Simulation summary

| formula | space group | system | functional | work function [eV] |
|---|---|---|---|---|
| orthorhombic Co$_3$Pd intermetallic | Imm2, #44 | (100)-oriented surface, d$_{slab}$ = 7.7 Å | PBE | 4.1 |
| cubic V$_4$GaS$_8$ | - | (001)-oriented surface, d$_{slab}$ = 9.7 Å | r2SCAN | 5.1 |